Calculated properties

crystal & space group & case & functional & remark & result \\
\hline
Na$_{2}$LaBiTe$_{2}$S$_{2}$ & P2/m, No. 10 & - & WC & doubtful & hole effective mass m$_{h}$* harmonically averaged over directions 0.508 mₑ \\
AgCuPS4 & I-4 & -3% biaxial strain in the (001) plane & PET-OMAD-S (machine-learned potential) & - & strain-induced change in total energy 1.124 meV per atom; half-trace of the in-plane stress tensor (compression negative) -0.275 GPa \\
V$_{4}$Cr$_{2}$N$_{3}$ & C2, No. 5 & - & PET-OMat-S (machine-learned potential) & - & average volume per atom 10 Å^3/atom \\
NbRuNiAl & I$\bar{4}$m2, No. 119 & under an applied pressure of 8 GPa & DFT (r2SCAN) & without LO-TO splitting & top zone-centre optical mode 360 cm^-1 \\
BeZnCd$_{2}$S$_{2}$Se$_{2}$ & Pm, No. 6 & - & GW (G₀W₀@r2SCAN) & - & calculated electronic band gap 2.8 eV \\
RuSbAs & P2$_{1}$/c, No. 14 & - & optB88-vdW & - & D(E) averaged from about 0.4 eV below to about 0.4 eV above E$_{F}$ 0.702 states/eV per atom \\
Pd$_{2}$InSn & P4/mmm, No. 123 & cell parameters taken from Pd$_{2}$InAl & N12 & doubtful & Fermi velocity averaged over the Fermi surface 8.061 10⁵ m/s; Drude plasma frequency for light polarized along c 6.652 eV \\
Tl3PO4 & P63 & - & DFT (PBEsol) & - & static ε$_{r}$ 14 \\
MgLaRh4 & F-43m & - & r2SCAN+rVV10 & - & D(E) averaged from about 0.2 eV below to about 0.2 eV above E$_{F}$ 0.866 states/eV per atom \\
Cs2Rb2BeAsP & R3m & +1.5% biaxial strain in the (0001) plane & r2SCAN+D3(BJ)-ATM & - & static ε$_{r}$ 8 \\
ScTiFe$_{4}$ & F$\bar{4}$3m, No. 216 & - & r2SCAN+rVV10 & doubtful & average volume per atom 14 Å^3/atom \\
ScIr3 & Pm-3m & on the lattice of VIr3 & DFT (PBEsol) & - & D(E) averaged from about 0.2 eV below to about 0.2 eV above E$_{F}$ 0.935 states/eV per atom; Fermi velocity averaged over the Fermi surface 4.433 10⁵ m/s \\
Mo2GaC & R3m & - & DFT (r2SCAN) & - & ΔE$_{f}$ -0.2 eV atom⁻¹ \\
K2Pd2PtTe4 & C2/m & - & DFT-LDA & doubtful: it relaxed to a cell whose proportions differ from the given one's by over 8% & ΔH$_{mix}$ relative to K$_{2}$Pt$_{3}$Te$_{4}$ (Fmmm) and K$_{2}$Pd$_{3}$Te$_{4}$ (Fmmm) 0.950 meV per atom \\
ordered Rb0.25K0.5Na0.25Br & P2/m, monoclinic & in the unit cell of RbK2NaI4 & hybrid DFT (HSE06) & - & calculated minimum vertical band gap 4.817 eV \\
IrB$_{4}$ & R$\bar{3}$m, No. 166 & - & DFT (PBEsol) & - & average volume per atom 8 Å^3/atom \\